* pyrite-type CdSe$_2$ (Pa$\bar{3}$, no. 205), neutral interstitial O, in the selenium-rich limit, using a cell of 24 atoms: SevenNet-l3i5 (machine-learned potential) defect formation energy -0.45 eV
* Si2N2O (Cmc21), neutral N vacancy, 30-atom cell, from the pure elements: r²SCAN (remark: doubtful: it includes the strain energy of another functional's geometry) defect formation energy 6.06 eV
* PdSeS (P2$_1$/c, no. 14), neutral S vacancy, 24-atom supercell, referenced to the pure elements: GGA-PBEsol defect formation energy 2.23 eV
* CuAuNi$_2$Fe$_2$ (Pm, no. 6), neutral Au vacancy, 36-atom supercell, referenced to the pure elements: r²SCAN+rVV10 (remark: doubtful: it includes the strain energy of another functional's geometry) defect formation energy 1.30 eV
* Mg$_3$H$_4$O$_5$ (P$\bar{3}$m1, no. 164), neutral O vacancy (site 2 of 3), 48-atom supercell, referenced to the pure elements: MACE-MPA-0+D3(BJ) (machine-learned potential) defect formation energy 4.54 eV
* Ni$_2$CoRuSi$_8$ (P4/mmm, no. 123), neutral Si self-interstitial, 24-atom supercell, referenced to the pure elements: MACE-MPA-0 (machine-learned potential) defect formation energy 2.38 eV
* InAlN2 (P3m1), neutral Al vacancy, 36-atom cell, from the pure elements: LDA (remark: doubtful: it includes the strain energy of another functional's geometry) defect formation energy 8.97 eV
* In$_5$CuSe$_8$ (F$\bar{4}$3m, no. 216), neutral Cu-on-Se antisite defect (next to 1 Cu and 3 In), 28-atom supercell, referenced to the pure elements: GGA-PBEsol defect formation energy 2.89 eV
* Zn$_2$MgO$_3$ (P3m1, no. 156), neutral O vacancy (site 1 of 6), 36-atom supercell, referenced to the pure elements: GGA-PBEsol defect formation energy 5.36 eV
* Al$_4$GaAs$_4$Sb (Cm, no. 8), neutral Al vacancy (site 2 of 4), 30-atom supercell, referenced to the pure elements: PBEsol+D3 (remark: doubtful: it includes the strain energy of another functional's geometry) defect formation energy 3.55 eV
* cubic ZrN, neutral interstitial H, in the zirconium-rich limit, using a cell of 32 atoms: GGA-PBE defect formation energy 1.41 eV
* CuPt-ordered GaInAs$_2$, neutral As-on-In antisite defect, 28-atom supercell, referenced to the pure elements: PBE+D3 (remark: doubtful: it includes the strain energy of another functional's geometry) defect formation energy 1.19 eV
* GaAlAg$_2$Te$_4$ (I$\bar{4}$, no. 82), neutral Ag vacancy (site 2 of 2), 32-atom supercell, referenced to the pure elements: r²SCAN+D3(BJ) (remark: doubtful: it includes the strain energy of another functional's geometry) defect formation energy 0.90 eV
* Rb$_3$CsH$_4$ (Pm$\bar{3}$m, no. 221), neutral Cs self-interstitial, 32-atom supercell, referenced to the pure elements: PBE+D3(BJ) (remark: doubtful: it includes the strain energy of another functional's geometry) defect formation energy 2.24 eV
* TiS$_3$, neutral S vacancy (3-fold site) in a sheet, in the sulfur-rich limit, using a cell of 32 atoms: SevenNet-0+D3(BJ) (machine-learned potential) defect formation energy 0.64 eV
* Mo$_3$TaS$_8$ (P$\bar{6}$m2, no. 187), neutral interstitial H, 36-atom supercell, referenced to the pure elements: PET-OMat-S (machine-learned potential) (remark: doubtful: it includes the strain energy of another functional's geometry) defect formation energy 0.92 eV
* Ta$_2$BP (R$\bar{3}$m, no. 166), neutral Ta vacancy, 28-atom supercell, referenced to the pure elements: MACE-MPA-0 (machine-learned potential) defect formation energy 3.77 eV
* GeSi2C2Sn (P3m1), neutral Ge vacancy, 24-atom cell, from the pure elements: optB88-vdW (remark: doubtful: it includes the strain energy of another functional's geometry) defect formation energy 0.53 eV
* YPtGa3 (I-4m2), neutral Pt-on-Ga antisite (5-fold site), 25-atom cell, from the pure elements: GGA-PBEsol defect formation energy -0.26 eV
* W$_4$S$_7$Se (Pm, no. 6), neutral S vacancy (site 1 of 7), 24-atom supercell, referenced to the pure elements: GGA-PBE (remark: doubtful: it includes the strain energy of another functional's geometry) defect formation energy 3.10 eV
* W$_2$GeSi$_3$ (Pm, no. 6), neutral W vacancy (next to 1 Ge and 9 Si), 24-atom supercell, referenced to the pure elements: GGA-PBEsol defect formation energy 3.04 eV
* WTi (P2$_1$/m, no. 11), neutral interstitial N, in the titanium-rich limit, using a cell of 32 atoms: GGA-PBEsol defect formation energy -2.79 eV
* ScAgSn (P31m), neutral Sn vacancy (next to 6 Ag and 3 Sc), 27-atom cell, from the pure elements: r²SCAN defect formation energy 1.65 eV
* RuCoAl2 (Fm-3m), neutral Al-on-Ru antisite, 32-atom cell, from the pure elements: GGA-PBEsol defect formation energy 0.99 eV